Computed values

When a pair of neutral K and Nb atoms in vacuum (lowest state found, head-on (180° c.m. scattering), c.m. energies) is calculated with scalar-relativistic r²SCAN (remark: not checked against measurements), the classical turning point at 1000 eV is 0.561 Å and the classical turning point at 3000 eV is 0.384 Å.